Relaxed structures from a DFT study of N on C's site next to a vacancy of Si in SiC (F-43m)

They can include metastable forms and reference structures, such as a clean host or a free molecule. Learned potentials proposed many of the starting structures, and made any amorphous part.

A periodic cell (C127NSi127, charge +1), relaxed in r2SCAN:
255
Lattice="-8.7133 8.7133 8.7133 8.7133 -8.7133 8.7133 8.7133 8.7133 -8.7133" pbc="T T T"
C 7.625 7.625 -7.626
C 5.446 7.625 -5.446
Si 4.358 4.356 -4.357
Si 8.71 4.359 -4.355
Si 6.536 6.534 -4.36
Si 10.886 6.538 -4.351
C 3.269 3.268 -3.267
C 7.623 3.268 -3.268
C 11.981 3.267 -3.268
C 5.447 5.447 -3.27
C 9.801 5.446 -3.266
C 7.625 7.623 -3.269
C 5.45 9.798 -3.273
C 3.265 12.008 -3.247
Si 4.357 2.179 -2.178
Si 13.07 2.178 -2.177
Si 2.181 4.354 -2.175
Si 6.534 4.357 -2.178
Si 10.891 4.356 -2.178
Si 4.357 6.533 -2.179
Si 8.712 6.534 -2.176
Si 6.533 8.709 -2.177
Si 4.326 10.886 -2.181
Si 2.189 13.119 -2.165
C 3.266 1.089 -1.09
C 11.98 1.09 -1.089
C 1.089 3.268 -1.087
C 5.445 3.267 -1.089
C 9.8 3.265 -1.09
C 3.268 5.447 -1.088
C 7.623 5.446 -1.089
C 1.088 7.623 -1.089
C 5.446 7.624 -1.089
C 3.265 9.797 -1.09
C 1.111 12.007 -1.091
Si 4.353 0.001 -0.002
Si 13.07 0.001 0
Si 2.178 2.179 0
Si 6.533 2.178 -0.001
Si 10.892 2.18 -0.002
Si -0.001 4.357 0.001
Si 4.356 4.357 0
Si 8.713 4.356 0
Si 2.177 6.535 0.001
Si 6.535 6.533 0.001
Si 4.357 8.709 0.002
Si 2.18 10.893 -0.017
Si 6.552 10.87 0.037
Si 2.189 15.236 -0.048
C 7.63 -1.082 1.092
C 11.979 -1.087 1.091
C 1.088 1.088 1.087
C 5.443 1.087 1.087
C 9.802 1.091 1.09
C 14.158 1.09 1.091
C -1.091 3.269 1.091
C 3.267 3.267 1.089
C 7.623 3.266 1.088
C 11.98 3.268 1.09
C 1.087 5.447 1.092
C 5.445 5.446 1.089
C 9.803 5.444 1.089
C -1.091 7.625 1.089
C 3.267 7.625 1.09
C 7.626 7.62 1.091
C 1.086 9.801 1.087
C 5.453 9.79 1.098
C -1.086 11.984 1.087
C 1.111 14.161 1.063
C 3.178 11.863 1.208
Si 4.326 -2.175 2.185
Si 8.716 -2.179 2.178
Si 13.067 -2.179 2.177
Si 2.173 -0.007 2.167
Si 6.532 0.004 2.176
Si 10.891 0.004 2.179
Si 15.247 0 2.176
Si -0.001 2.18 2.177
Si 4.355 2.179 2.177
Si 8.713 2.181 2.178
Si 13.069 2.18 2.178
Si -2.18 4.358 2.179
Si 2.179 4.359 2.177
Si 6.533 4.356 2.177
Si 10.892 4.357 2.178
Si -0.004 6.538 2.18
Si 4.357 6.534 2.179
Si 8.714 6.531 2.18
Si -2.179 8.714 2.178
Si 2.179 8.714 2.179
Si 6.542 8.702 2.188
Si 0 10.894 2.177
Si 4.381 10.876 2.194
Si -2.178 13.07 2.177
Si 2.18 13.087 2.177
Si 0.007 15.251 2.166
C 3.265 -3.266 3.273
C 7.638 -3.263 3.281
C 11.98 -3.268 3.268
C 1.09 -1.091 3.264
C 5.45 -1.083 3.273
C 9.803 -1.087 3.269
C -1.089 1.089 3.267
C 3.265 1.083 3.26
C 7.624 1.09 3.268
C 11.978 1.098 3.274
C -3.27 3.27 3.271
C 1.088 3.267 3.266
C 5.444 3.266 3.267
C 9.802 3.27 3.269
C -1.098 5.449 3.274
C 3.267 5.446 3.268
C 7.621 5.445 3.266
C -3.27 7.625 3.268
C 1.088 7.625 3.268
C 5.446 7.62 3.271
C -1.089 9.804 3.267
C 3.269 9.792 3.279
C -3.266 11.982 3.267
C 1.087 11.983 3.27
C -1.082 14.161 3.259
Si 4.357 -4.358 4.361
Si 8.722 -4.366 4.367
Si 6.533 -2.18 4.361
Si 10.891 -2.181 4.356
Si -0.002 0.001 4.355
Si 4.347 0.005 4.361
Si 8.712 0.002 4.357
Si 13.061 -0.004 4.352
Si -2.181 2.181 4.353
Si 2.177 2.178 4.353
Si 6.534 2.181 4.357
Si 10.886 2.19 4.364
Si 0.004 4.366 4.352
Si 4.356 4.357 4.356
Si 8.71 4.36 4.355
Si -2.19 6.54 4.363
Si 2.18 6.537 4.355
Si 6.535 6.532 4.358
Si -0.001 8.715 4.355
Si 4.36 8.706 4.365
Si -2.179 10.892 4.356
Si 2.179 10.892 4.356
Si 6.542 10.883 4.369
C 5.446 -3.268 5.446
C 9.805 -3.267 5.449
C 3.266 -1.088 5.447
C 7.625 -1.087 5.447
C 11.979 -1.09 5.446
C 1.089 1.088 5.444
C 5.446 1.09 5.445
C 9.804 1.093 5.448
C -1.084 3.265 5.44
C 3.266 3.266 5.444
C 7.625 3.27 5.446
C 1.09 5.447 5.445
C 5.445 5.444 5.447
C 9.795 5.449 5.439
C -1.093 7.623 5.447
C 3.268 7.621 5.449
C 7.621 7.625 5.445
C -3.27 9.802 5.445
C 1.088 9.803 5.445
C 7.626 -5.447 5.451
C -3.294 5.449 5.466
C 5.446 9.8 5.45
Si 8.714 -6.536 6.539
Si 6.535 -4.357 6.538
Si 4.357 -2.177 6.537
Si 8.712 -2.18 6.537
Si 2.178 0.001 6.538
Si 6.536 0.004 6.536
Si 10.886 -0.005 6.533
Si 0.003 2.179 6.536
Si 4.354 2.18 6.536
Si 8.721 2.191 6.533
Si -2.175 4.385 6.53
Si 2.179 4.357 6.534
Si 6.534 4.358 6.535
Si -4.407 6.525 6.546
Si 0.006 6.541 6.529
Si 4.357 6.533 6.537
Si 8.709 6.539 6.531
Si -2.19 8.707 6.53
Si 2.18 8.715 6.533
Si 6.535 8.712 6.538
Si -0.003 10.89 6.533
C -3.119 3.12 7.501
N -5.568 5.572 7.499
C 7.621 -7.622 7.626
C 5.445 -5.445 7.625
C 3.268 -3.268 7.624
C 7.623 -3.267 7.625
C 1.091 -1.092 7.624
C 5.447 -1.087 7.624
C -1.076 1.076 7.621
C 3.267 1.09 7.625
C 7.631 1.098 7.623
C 1.088 3.268 7.625
C 5.446 3.268 7.624
C -1.083 5.448 7.622
C 3.266 5.445 7.625
C 7.624 5.447 7.624
C -3.294 7.604 7.621
C 1.09 7.626 7.623
C 5.445 7.624 7.626
C -1.098 9.796 7.622
Si 8.71 -8.711 8.71
Si 6.533 -6.534 8.714
Si 4.356 -4.357 8.714
Si 2.181 -2.181 8.716
Si 6.534 -2.178 8.714
Si 0.009 -0.01 8.723
Si 4.358 0.001 8.714
Si 8.71 -0.001 8.711
Si 2.18 2.178 8.715
Si 6.536 2.18 8.714
Si 0.004 4.355 8.715
Si 4.355 4.357 8.714
Si 8.714 4.359 8.711
Si -2.174 6.541 8.685
Si 2.179 6.537 8.713
Si 6.534 6.535 8.713
Si 0.004 8.719 8.705
C 5.445 -3.267 9.803
C 3.269 -1.09 9.803
C 1.093 1.087 9.804
C 5.447 1.09 9.802
C -1.077 3.26 9.811
C 3.267 3.268 9.802
C 1.089 5.446 9.803
C 5.446 5.446 9.803
C -5.448 7.604 9.776
C -3.118 5.571 9.951
Si 4.357 -2.178 10.892
Si 2.182 -0.002 10.893
Si 0.011 2.168 10.902
Si 4.358 2.179 10.891
Si -2.162 4.319 10.914
Si 2.18 4.355 10.893
C 3.266 -3.266 11.982
C 1.088 -1.088 11.978
C -1.086 1.086 11.985
C 3.268 1.092 11.979
C -3.26 3.259 11.994
C 1.093 3.266 11.984
Si 4.353 -4.354 13.07
Si 2.174 -2.174 13.067
Si 0.002 -0.003 13.073
Si 4.354 0.003 13.067
Si 2.182 2.177 13.072
C 3.265 -1.081 14.151
C 1.088 1.092 14.159
Si 2.174 0.004 15.244
C 1.082 -1.082 16.335

A periodic cell (C127NSi127, charge +1), relaxed in r2SCAN:
255
Lattice="-8.7133 8.7133 8.7133 8.7133 -8.7133 8.7133 8.7133 8.7133 -8.7133" pbc="T T T"
Si 6.537 8.71 -6.534
C 7.624 5.444 -5.445
C 5.446 7.625 -5.443
C 9.803 7.621 -5.447
Si 4.357 4.358 -4.356
Si 8.709 4.353 -4.353
Si 6.534 6.534 -4.356
Si 10.887 6.523 -4.365
Si 8.712 8.712 -4.356
C 3.267 3.268 -3.268
C 7.62 3.269 -3.264
C 5.444 5.448 -3.267
C 9.801 5.444 -3.268
C 3.264 7.632 -3.259
C 7.622 7.625 -3.266
C 5.447 9.803 -3.267
Si 4.357 2.181 -2.179
Si 8.714 2.182 -2.179
Si 13.07 2.178 -2.179
Si 2.178 4.355 -2.179
Si 6.533 4.358 -2.177
Si 10.891 4.357 -2.179
Si 4.355 6.536 -2.177
Si 8.712 6.534 -2.178
Si 2.174 8.721 -2.166
Si 6.531 8.713 -2.175
Si 4.327 10.899 -2.174
Si 2.185 13.041 -2.174
C 3.268 1.089 -1.089
C 7.626 1.094 -1.091
C 11.982 1.09 -1.089
C 5.444 3.268 -1.088
C 9.803 3.269 -1.089
C 3.266 5.446 -1.09
C 7.622 5.448 -1.088
C 1.088 7.625 -1.088
C 5.442 7.628 -1.086
C 9.799 7.625 -1.09
C 3.264 9.825 -1.061
C 1.111 11.977 -1.061
Si -0.002 0.001 0.008
Si 4.358 0.005 -0.002
Si 8.722 0.009 -0.01
Si 13.071 -0.001 -0.001
Si 2.177 2.18 -0.001
Si 6.535 2.181 -0.001
Si 10.894 2.181 -0.003
Si 4.356 4.357 0
Si 8.712 4.358 -0.001
Si 2.178 6.535 0
Si 6.533 6.536 0.001
Si -0.005 8.709 0.003
Si 4.353 8.714 0.003
Si 0 13.067 0.003
Si 2.187 10.9 0.055
C 3.265 -1.082 1.091
C 7.636 -1.077 1.09
C 11.981 -1.089 1.089
C 1.088 1.09 1.09
C 5.445 1.089 1.088
C 9.805 1.092 1.089
C 14.161 1.087 1.09
C -1.09 3.267 1.089
C 3.267 3.267 1.088
C 7.624 3.268 1.089
C 11.981 3.268 1.09
C 1.089 5.445 1.087
C 5.446 5.446 1.09
C 9.8 5.448 1.09
C 3.266 7.624 1.09
C 7.615 7.632 1.092
C 1.078 9.791 1.093
C 5.417 9.825 1.092
C -1.089 11.98 1.09
C 1.111 14.13 1.092
C -1.082 16.329 1.092
N 3.132 11.846 1.224
Si 13.068 -2.179 2.178
Si 2.173 0.006 2.183
Si 6.534 0.002 2.175
Si 10.891 -0.001 2.175
Si -0.002 2.181 2.178
Si 4.357 2.18 2.179
Si 8.712 2.178 2.175
Si 13.07 2.177 2.177
Si 2.18 4.359 2.176
Si 6.535 4.355 2.178
Si 10.89 4.357 2.177
Si 0.001 6.536 2.174
Si 4.356 6.535 2.178
Si 8.71 6.537 2.179
Si 2.172 8.708 2.183
Si 6.522 8.721 2.182
Si -0.005 10.886 2.183
Si 4.301 10.9 2.169
Si 2.187 13.015 2.169
Si -2.179 13.07 2.178
Si 0.008 15.236 2.182
C 5.417 11.977 3.245
C 3.264 14.13 3.245
C 7.623 -3.266 3.266
C 11.98 -3.265 3.27
C 5.447 -1.09 3.266
C 9.801 -1.089 3.268
C -1.089 1.089 3.268
C 3.266 1.091 3.268
C 7.624 1.088 3.268
C 11.979 1.088 3.266
C -3.268 3.268 3.267
C 1.091 3.267 3.265
C 5.448 3.267 3.27
C 9.801 3.266 3.266
C -1.087 5.447 3.262
C 3.269 5.445 3.267
C 7.625 5.446 3.27
C 1.087 7.62 3.269
C 5.444 7.625 3.268
C -1.094 9.801 3.269
C 3.263 9.791 3.278
C 7.621 9.803 3.266
C -3.268 11.983 3.267
C 1.078 11.977 3.278
Si 0.009 4.366 4.347
Si -2.169 6.544 4.343
Si -4.347 8.723 4.347
Si 6.522 10.887 4.348
Si 6.531 -2.182 4.357
Si 10.89 -2.177 4.36
Si 4.348 0.001 4.358
Si 8.712 -0.001 4.357
Si 13.061 -0.002 4.355
Si -2.18 2.181 4.355
Si 2.178 2.181 4.357
Si 6.537 2.177 4.36
Si 10.887 2.174 4.35
Si 8.711 4.348 4.355
Si 4.358 4.357 4.357
Si 2.182 6.536 4.355
Si 6.534 6.534 4.357
Si 0.002 8.716 4.354
Si 4.353 8.709 4.36
Si 8.712 8.712 4.358
Si -2.178 10.896 4.355
Si 2.172 10.886 4.361
Si 4.353 13.067 4.356
C 5.442 -3.271 5.442
C 9.799 -3.267 5.444
C 3.264 -1.098 5.438
C 7.622 -1.091 5.444
C 1.088 1.089 5.445
C 5.446 1.086 5.444
C 9.803 1.09 5.449
C -1.077 3.267 5.433
C 3.267 3.267 5.446
C 11.978 3.266 5.438
C 1.094 5.447 5.443
C 5.448 5.445 5.447
C 9.803 5.447 5.446
C -3.258 5.455 5.43
C -1.086 7.628 5.442
C 3.269 7.62 5.449
C 7.625 7.623 5.447
C -3.267 9.807 5.443
C 1.087 9.801 5.45
C 5.444 9.801 5.445
C 3.266 11.98 5.445
C 7.631 3.264 5.454
Si 6.533 -4.358 6.534
Si 4.355 -2.18 6.534
Si 8.712 -2.179 6.535
Si 2.177 -0.003 6.533
Si 6.534 -0.001 6.535
Si 0.001 2.181 6.536
Si 4.355 2.178 6.535
Si 8.721 2.174 6.547
Si -2.162 4.395 6.518
Si 2.18 4.357 6.534
Si 6.536 4.355 6.537
Si 0.013 6.544 6.525
Si 4.358 6.533 6.537
Si 8.713 6.531 6.538
Si -4.319 6.552 6.518
Si -6.532 8.715 6.536
Si -2.169 8.727 6.525
Si 2.182 8.714 6.534
Si 6.534 8.712 6.535
C -3.137 3.174 7.493
C -5.539 5.577 7.493
C 5.446 -5.447 7.623
C 9.8 -5.447 7.621
C 3.266 -3.267 7.623
C 7.622 -3.269 7.622
C 5.444 -1.091 7.622
C -1.09 1.09 7.622
C 3.266 1.087 7.621
C 7.624 1.088 7.626
C 1.089 3.268 7.624
C 5.446 3.266 7.623
C 3.268 5.445 7.625
C 7.628 5.443 7.627
C -1.074 5.455 7.614
C -7.624 7.624 7.622
C -3.258 7.64 7.614
C 1.094 7.627 7.623
C 5.448 7.623 7.625
C 7.625 9.8 7.624
Si 6.535 -6.535 8.715
Si 4.356 -4.357 8.713
Si 8.712 -4.356 8.712
Si 2.178 -2.178 8.715
Si 6.533 -2.18 8.712
Si 0.001 -0.002 8.722
Si 4.357 -0.001 8.712
Si -2.183 2.185 8.743
Si 2.179 2.177 8.713
Si 6.535 2.178 8.713
Si 0.005 4.359 8.711
Si 4.356 4.356 8.713
Si -6.528 6.531 8.742
Si 2.18 6.535 8.712
Si 6.536 6.533 8.714
Si -2.162 6.552 8.675
C 5.444 -3.269 9.802
C 3.267 -1.089 9.802
C 7.62 -1.093 9.801
C 1.09 1.088 9.804
C 5.445 1.09 9.8
C -1.082 3.265 9.804
C 3.266 3.268 9.802
C 1.089 5.446 9.802
C 5.446 5.446 9.803
C -3.137 5.577 9.895
Si 6.535 -4.356 10.889
Si 4.357 -2.178 10.889
Si 2.181 -0.001 10.892
Si 6.535 0.001 10.887
Si 0.006 2.174 10.896
Si 4.359 2.181 10.889
Si -2.183 4.327 10.884
Si 2.179 4.357 10.893
Si -4.387 6.531 10.884
Si 0.001 6.534 10.888
C 3.268 -3.268 11.981
C 1.088 -1.089 11.981
C 5.447 -1.087 11.976
C 3.267 1.092 11.978
C 1.09 3.266 11.981
Si 4.358 -4.355 13.064
Si 2.181 -2.179 13.068
Si 2.181 2.178 13.071
Si 0.001 4.348 13.071
C 3.266 -1.077 14.147
C 1.088 1.088 14.159
C -1.098 3.264 14.151
Si -0.004 2.177 15.246

A periodic cell (C127NSi127, charge +1, net moment 2 μB), relaxed in r2SCAN:
255
Lattice="-8.7133 8.7133 8.7133 8.7133 -8.7133 8.7133 8.7133 8.7133 -8.7133" pbc="T T T"
C 7.624 7.624 -7.625
Si 6.535 8.714 -6.535
Si 4.359 4.357 -4.357
Si 8.707 4.359 -4.352
Si 13.07 4.355 -4.353
Si 6.537 6.536 -4.36
Si 10.886 6.538 -4.35
C 3.269 3.268 -3.267
C 7.62 3.268 -3.265
C 11.98 3.267 -3.268
C 5.448 5.447 -3.269
C 9.8 5.446 -3.265
C 3.268 7.625 -3.267
C 7.625 7.624 -3.269
C 5.445 9.799 -3.273
C 3.267 12.007 -3.247
Si 4.358 2.178 -2.178
Si 13.07 2.178 -2.177
Si 2.181 4.353 -2.175
Si 6.534 4.357 -2.177
Si 10.89 4.356 -2.178
Si 4.358 6.534 -2.179
Si 8.712 6.535 -2.177
Si 2.178 8.71 -2.179
Si 6.536 8.713 -2.179
Si 4.346 10.891 -2.176
Si 2.191 13.108 -2.165
C 3.267 1.089 -1.09
C 11.981 1.09 -1.089
C 1.09 3.268 -1.087
C 5.445 3.267 -1.089
C 9.8 3.265 -1.09
C 3.268 5.447 -1.089
C 7.623 5.446 -1.089
C 1.089 7.625 -1.089
C 5.446 7.626 -1.089
C 3.268 9.803 -1.089
C 1.109 12.007 -1.089
Si 13.07 0.001 0.001
Si 2.178 2.178 0.001
Si 6.534 2.177 -0.002
Si 10.892 2.18 -0.003
Si 0 4.357 0.003
Si 4.357 4.355 0
Si 8.713 4.356 -0.001
Si 2.177 6.534 0.002
Si 6.535 6.533 0
Si 4.358 8.712 0.001
Si 2.18 10.891 -0.01
Si 0 13.072 -0.001
Si 2.188 15.234 -0.039
C 7.631 -1.081 1.092
C 11.98 -1.087 1.091
C 1.089 1.088 1.087
C 5.443 1.086 1.087
C 9.803 1.091 1.09
C 14.158 1.09 1.091
C -1.09 3.268 1.091
C 3.268 3.267 1.089
C 7.623 3.266 1.088
C 11.981 3.267 1.089
C 1.087 5.447 1.091
C 5.445 5.446 1.088
C 9.803 5.444 1.088
C 3.268 7.626 1.09
C 7.626 7.622 1.09
C 1.083 9.799 1.088
C 5.452 9.797 1.095
C -1.087 11.983 1.088
C 1.108 14.162 1.066
C 3.16 11.867 1.219
Si 4.328 -2.179 2.186
Si 13.07 -2.179 2.178
Si 2.173 -0.007 2.17
Si 6.533 0.002 2.176
Si 10.893 0.004 2.179
Si 0 2.179 2.179
Si 4.355 2.177 2.177
Si 8.713 2.179 2.177
Si 13.07 2.18 2.179
Si -2.179 4.358 2.18
Si 2.179 4.357 2.177
Si 6.533 4.354 2.177
Si 10.892 4.356 2.177
Si -0.004 6.536 2.181
Si 4.356 6.533 2.179
Si 8.714 6.531 2.177
Si -2.178 8.714 2.178
Si 2.178 8.713 2.179
Si 6.54 8.704 2.183
Si 0 10.893 2.179
Si 4.377 10.878 2.191
Si -2.177 13.071 2.177
Si 2.173 13.082 2.186
Si 0.006 15.251 2.169
C 3.263 -3.265 3.275
C 7.636 -3.262 3.279
C 11.981 -3.268 3.268
C 1.09 -1.091 3.265
C 5.449 -1.081 3.275
C 9.804 -1.087 3.269
C 14.159 -1.09 3.266
C -1.089 1.089 3.267
C 3.265 1.083 3.26
C 7.625 1.091 3.268
C 11.98 1.097 3.274
C -3.269 3.27 3.27
C 1.091 3.268 3.264
C 5.445 3.266 3.267
C 9.802 3.269 3.268
C -1.096 5.448 3.273
C 3.268 5.446 3.267
C 7.622 5.445 3.265
C -3.269 7.624 3.268
C 1.088 7.624 3.268
C 5.446 7.622 3.269
C -1.09 9.803 3.268
C 3.268 9.793 3.279
C -3.266 11.981 3.267
C 1.079 11.984 3.277
C -1.084 14.161 3.261
Si 6.533 -2.18 4.361
Si 10.893 -2.181 4.356
Si -0.001 0 4.356
Si 4.347 0.005 4.362
Si 8.713 0.001 4.356
Si 13.069 -0.002 4.353
Si -2.178 2.18 4.356
Si 2.176 2.177 4.353
Si 6.533 2.179 4.357
Si 10.89 2.188 4.364
Si -4.357 4.358 4.357
Si 0.005 4.359 4.351
Si 4.355 4.356 4.356
Si 8.711 4.356 4.354
Si -2.187 6.538 4.363
Si 2.18 6.535 4.356
Si 6.534 6.531 4.358
Si -0.001 8.714 4.356
Si 4.359 8.705 4.364
Si 8.715 8.709 4.359
Si -2.178 10.892 4.357
Si 2.177 10.892 4.357
Si 6.541 10.882 4.368
C 5.446 -3.268 5.447
C 9.805 -3.266 5.448
C 3.266 -1.088 5.448
C 7.626 -1.087 5.448
C 1.089 1.089 5.444
C 5.446 1.091 5.446
C 9.805 1.094 5.448
C -1.08 3.271 5.435
C 3.266 3.265 5.443
C 7.625 3.269 5.446
C 1.091 5.446 5.444
C 5.445 5.444 5.446
C 9.795 5.45 5.439
C -1.092 7.623 5.447
C 3.268 7.621 5.449
C 7.62 7.625 5.445
C -3.27 9.802 5.445
C 1.087 9.802 5.446
C 5.446 9.8 5.45
C 7.626 -5.448 5.45
C -3.291 5.448 5.465
Si 8.715 -6.537 6.54
Si 6.535 -4.358 6.538
Si 4.356 -2.177 6.537
Si 8.713 -2.181 6.537
Si 2.177 0.001 6.537
Si 6.536 0.004 6.536
Si 0 2.178 6.534
Si 4.354 2.18 6.536
Si 8.721 2.188 6.534
Si -2.171 4.369 6.53
Si 2.178 4.356 6.534
Si 6.533 4.356 6.536
Si -4.396 6.521 6.544
Si 0.006 6.538 6.53
Si 4.357 6.533 6.537
Si 8.709 6.536 6.533
Si -2.187 8.706 6.529
Si 2.18 8.714 6.533
Si 6.534 8.712 6.54
Si -0.004 10.89 6.533
C -3.137 3.153 7.517
N -5.574 5.577 7.496
C 7.622 -7.623 7.625
C 5.445 -5.446 7.624
C 3.268 -3.269 7.624
C 7.624 -3.268 7.625
C 1.092 -1.092 7.624
C 5.448 -1.087 7.624
C -1.078 1.079 7.625
C 3.267 1.09 7.624
C 7.631 1.097 7.623
C 1.089 3.267 7.624
C 5.446 3.267 7.624
C -1.082 5.448 7.62
C 3.267 5.445 7.625
C 7.623 5.446 7.624
C -3.293 7.605 7.622
C 1.091 7.625 7.623
C 5.445 7.623 7.626
C -1.097 9.796 7.622
Si 8.71 -8.711 8.715
Si 6.534 -6.534 8.716
Si 4.357 -4.357 8.713
Si 2.18 -2.18 8.713
Si 6.534 -2.179 8.714
Si 0.007 -0.008 8.716
Si 4.357 0.001 8.713
Si 8.71 -0.003 8.712
Si -2.165 2.165 8.734
Si 2.18 2.178 8.713
Si 6.536 2.18 8.714
Si 0.004 4.355 8.713
Si 4.356 4.357 8.714
Si -2.171 6.535 8.685
Si 2.18 6.536 8.713
Si 6.534 6.535 8.714
Si -4.359 8.713 8.712
Si 0.005 8.718 8.704
C 5.446 -3.268 9.803
C 3.269 -1.09 9.802
C 7.622 -1.09 9.803
C 1.093 1.086 9.803
C 5.447 1.09 9.802
C -1.077 3.26 9.809
C 3.267 3.268 9.802
C 1.09 5.446 9.803
C 5.446 5.445 9.803
C -5.448 7.605 9.778
C -3.123 5.572 9.947
Si 4.357 -2.179 10.891
Si 2.183 -0.002 10.891
Si 0.011 2.169 10.897
Si 4.359 2.18 10.891
Si -2.163 4.317 10.907
Si 2.181 4.356 10.892
Si 0.004 6.533 10.89
C 3.267 -3.267 11.98
C 1.088 -1.088 11.977
C -1.087 1.087 11.983
C 3.268 1.091 11.979
C -3.261 3.26 11.993
C 1.093 3.266 11.983
Si 2.176 -2.177 13.065
Si 4.358 0.002 13.067
Si 2.183 2.177 13.071
Si 0.009 4.346 13.079
C 3.264 -1.082 14.151
C 1.088 1.092 14.158
Si 2.176 0.002 15.246
C 1.081 -1.082 16.334
